{"compound": "α-GaN", "system": "defect pair of a Fe-for-Ga substitution and a Ge-for-Ga substitution, charge 0, spin 2, about C1 symmetry, nucleus: Ga with 4 N at 1.91 to 1.96 Å, 3.19 Å from the atom with the most spin", "method": "hybrid DFT (HSE06)", "⁶⁹Ga quadrupole coupling constant [MHz]": -10.4, "electric field gradient asymmetry parameter": 0.31, "Voronoi spin population of the atom [electrons]": 0.006, "net s-electron spin within the atom's projector augmented-wave sphere [electrons]": 0.002, "p contribution to the site's PAW-sphere spin magnetisation [electrons]": 0.003, "d-orbital spin population in the atom's PAW sphere [electrons]": 0.002}
{"compound": "monoclinic Ga₂O₃", "system": "K-for-Ga substitution, charge -1, spin 1/2, on the Ga site with 6 O at a mean 2.00 Å, about C1 symmetry, nucleus: Ga with 4 O at 1.81 to 1.91 Å, 1.91 Å from the atom with the most spin", "method": "DD-PBE0 on HSE06 geometries", "remark": "this charge is never the stable one", "⁶⁹Ga quadrupole coupling constant [MHz]": 28.9, "Voronoi spin population of the atom [electrons]": -0.004}